First-principles data

* cubic PdP3 (Im-3): r²SCAN Bader volume averaged over Pd sites 16.7 Å3, Bader volume averaged over P sites 17.0 Å3
* HfTa6Mo2 (C2/m): r²SCAN bare intraband plasma frequency ħω_p 5.14 eV, lowest principal unscreened plasma frequency 3.76 eV, position of the lowest plasmon resonance 21.28 eV, −ε_1/ε_2 at 633 nm 0.09, opaque-surface solar absorptance α_sol 37 %, T_vis of a 10 nm film 26 %
* monoclinic Ta2MoTe6 (Cm): r2SCAN+rVV10 principal component of the electric field gradient at the tantalum site -19.5 ×10²¹ V/m², η of the EFG at Ta 0.02, Ta quadrupolar coupling constant C_Q (absolute value) 1498 MHz, highest nuclear quadrupole resonance frequency of tantalum 321 MHz, principal component of the electric field gradient at the molybdenum site -7.75 ×10²¹ V/m², η of the EFG at Mo 0.07
* monoclinic Ca3Co2Ga3 (C2/m): r²SCAN g(E_F) 0.44 per eV per atom
* cubic Ba4SrNb3O12 (Im-3m): r²SCAN g(E_F) 0.26 per eV per atom
* tetragonal La5Mg4Ga (P4/mmm): r²SCAN average volume per atom 30.6 A^3/atom
* monoclinic YScFe2Ge2C (Cm): r²SCAN bulk modulus K 114 GPa
* trigonal ScZrSnC (P-3m1), 119Sn Mössbauer spectrum: r²SCAN δ_IS (Sn, rel. to CaSnO3 or SnO2) 2.16 mm/s, quadrupolar splitting for Sn 2.81 mm/s, principal component of the electric field gradient at the tin site -34.0 ×10²¹ V/m², η of the EFG at Sn 0.00
* orthorhombic Dy2GeTaN5 (Cmc2_1): r²SCAN energy offset between the first and second valence bands 0.05 eV
* hexagonal BaZnOTe (P6_3mc): r2SCAN+rVV10 average volume per atom 25.3 A^3/atom
* LiEu2H4 (I4/mmm): r²SCAN nearest-neighbour Li–H distance 1.87 Å, nearest-neighbour Eu–H distance 2.43 Å
* orthorhombic BaCo(SeO3)2 (Pnma): r2SCAN+U shifted to the HSE06 gap direct absorption onset at α = 1 μm⁻¹ 4.64 eV, calculated absorption onset energy minus bandgap 0.20 eV, direct absorption onset at α = 10 μm⁻¹ 5.51 eV, optical absorption coefficient for vertical transitions at a wavelength of 589 nm 0.00 per μm, limiting efficiency of a 0.5-micrometre-thick solar cell based on the direct absorption spectrum 0.0 %